Within DFT-r2SCAN, Tm3PbC (Pm-3m) is found to have an electrical resistivity at 300 K of 30.2 micro-ohm cm.
Within DFT-r2SCAN, Ir2HfSi (Pnma) is found to have an electrical resistivity at 300 K of 80.2 micro-ohm cm.
Ti5Al2C3 (R-3m) was studied in DFT-PBEsol, where its electrical resistivity at 300 K equals 15.1 micro-ohm cm.
Within DFT-r2SCAN, NiCu2Zn (P4/mmm) is found to have an electrical resistivity at 300 K of 4.0 micro-ohm cm.
Ta4N5 (I4/m) was studied in DFT-PBEsol, where its electrical resistivity at 300 K equals 35.5 micro-ohm cm.
Within DFT-PBEsol, SrPd2Ge2 (I4/mmm) is found to have an electrical resistivity at 300 K of 29.6 micro-ohm cm.
C14 Laves phase KNa2 was studied in DFT-r2SCAN, where its electrical resistivity at 300 K equals 10.1 micro-ohm cm.
Within DFT-r2SCAN, ZrGeSi (C2/c) is found to have an electrical resistivity at 300 K of 15.4 micro-ohm cm.
Zr5TaC6 (C2/m) was studied in DFT-PBEsol, where its electrical resistivity at 300 K equals 16.5 micro-ohm cm.
Within DFT-r2SCAN, CuAl2Se4 (I-42m) is found to have an electrical resistivity at 300 K of 54.9 micro-ohm cm.
Zr5O2N5 (C2/m) was studied in DFT-r2SCAN, where its electrical resistivity at 300 K equals 58.1 micro-ohm cm.
Within DFT-PBEsol, BaPd2In (Pmmn) is found to have an electrical resistivity at 300 K of 14.5 micro-ohm cm.
Within DFT-PBEsol, Ge5Se6 (C2/m) is found to have an electrical resistivity at 300 K of 105.2 micro-ohm cm.
Lu3Pt2Ga9 (Imm2) was studied in DFT-r2SCAN, where its electrical resistivity at 300 K equals 50.0 micro-ohm cm.
Sc6Te2Se (C2/m) was studied in DFT-r2SCAN, where its electrical resistivity at 300 K equals 82.3 micro-ohm cm.
Sn2Te3 (P-3m1) was studied in DFT-PBEsol, where its electrical resistivity at 300 K equals 36.0 micro-ohm cm.